DFT results

Compound & Space group & Case & Functional & Remark & Result & experiment \\
\hline
monoclinic VNi & #11 & +1.6% axial strain along [010] at fixed cross-section & OFR2 & - & electronic density of states near the Fermi level (within about 0.2 eV) 1.232 states/eV per atom; ⟨v$_F$⟩ 2.470 10⁵ m/s; strain energy E$_s$ 3.238 meV atom⁻¹; uniaxial stress (+ tensile, − compressive) 6.042 GPa & - \\
MgRuIrGa & F-43m & - & r²SCAN & - & electronic density of states near the Fermi level (within about 0.2 eV) 0.817 states/eV per atom; ⟨v$_F$⟩ 5.190 10⁵ m/s; direction-averaged ω$_p$ 7.024 eV; ρ$_{0λ}$ averaged over transport directions 6.138 10⁻¹⁶ Ω m² & - \\
trigonal TaV$_3$In$_2$C$_2$ & #156 & - & optB88-vdW & - & electronic density of states near the Fermi level (within about 0.2 eV) 0.707 states/eV per atom & - \\
tetragonal SrRuO$_3$ & #140 & -1% strain applied along the [001] axis & r2SCAN+SOC & - & electronic density of states near the Fermi level (within about 0.2 eV) 0.251 states/eV per atom; maximum spin magnetic moment on a single atom 1.414 μ_B; highest atom-resolved orbital moment m$_L$ in absolute value 0.033 μ_B & unstrained SrRuO3 (perovskite, Pnma): ordered moment = 1.4 μB (for Ru, neutron diffraction) \\
trigonal SnReS$_3$Se & #156 & - & vdW-DF-cx & - & electronic density of states near the Fermi level (within about 0.2 eV) 0.405 states/eV per atom & - \\
MoAu5 & Cmmm & - & BLYP & not the ground state & electronic density of states near the Fermi level (within about 0.2 eV) 0.771 states/eV per atom; spin polarization near the Fermi level -15.19 %; maximum spin magnetic moment on a single atom 1.653 μ_B & - \\
TaPd & P4/nmm & +1.6% uniaxial strain along [100], other dimensions held & SCAN & - & electronic density of states near the Fermi level (within about 0.2 eV) 0.504 states/eV per atom; ⟨v$_F$⟩ 4.904 10⁵ m/s; strain energy E$_s$ 3.452 meV atom⁻¹; uniaxial stress (+ tensile, − compressive) 4.328 GPa & - \\
trigonal Pb$_5$Si$_2$C & #156 & - & r²SCAN & doubtful & electronic density of states near the Fermi level (within about 0.2 eV) 0.326 states/eV per atom & - \\
hexagonal Ta$_2$N & #162 & - & DFT-LDA & - & electronic density of states near the Fermi level (within about 0.2 eV) 0.332 states/eV per atom & - \\
tetragonal BaPt$_2$Zn$_2$ & #139 & - & r2SCAN+SOC & - & electronic density of states near the Fermi level (within about 0.2 eV) 0.369 states/eV per atom & - \\
tetragonal VNi$_6$Bi & #123 & under biaxial strain of -1% in the (001) plane & HSE & - & electronic density of states near the Fermi level (within about 0.2 eV) 0.507 states/eV per atom; strain energy E$_s$ 1.760 meV atom⁻¹; average in-plane stress (tensile positive) -2.471 GPa & - \\
YPd2Al & P63/mmc & at 9 GPa & OFR2 & - & electronic density of states near the Fermi level (within about 0.2 eV) 0.540 states/eV per atom & - \\
tetragonal SrMgMnPt$_2$ & #119 & - & GGA-PBEsol & not the ground state & electronic density of states near the Fermi level (within about 0.2 eV) 0.384 states/eV per atom; spin polarization near the Fermi level -30.69 %; arithmetic mean of the Voigt and Reuss shear moduli 33.38 GPa; E$_{Hill}$ 88.77 GPa; elastic stiffness constant C$_{11}$ 113.3 GPa; elastic stiffness constant C$_{12}$ 59.48 GPa & - \\
Cu3Au-type Cu$_3$Pt & - & - & DFT-LDA & - & electronic density of states near the Fermi level (within about 0.2 eV) 0.449 states/eV per atom & - \\
orthorhombic Mg$_2$CuGa$_3$ & #25 & - & HSE & doubtful: the k-mesh, or the interpolation on it, may be too coarse & electronic density of states near the Fermi level (within about 0.2 eV) 0.248 states/eV per atom & - \\
CrAg3Te4 & P-43m & - & r²SCAN & - & electronic density of states near the Fermi level (within about 0.2 eV) 0.533 states/eV per atom; spin polarization near the Fermi level 29.44 %; maximum spin magnetic moment on a single atom 2.778 μ_B & - \\